At the r2SCAN+rVV10 level, Sn(100) on TaN-terminated Ta2N(−12−11) (ε-Fe2N structure) shows a work of separation of 2.33 J/m2, a wetting angle of 0 degrees and an interface distance d_int of 2.34 angstrom.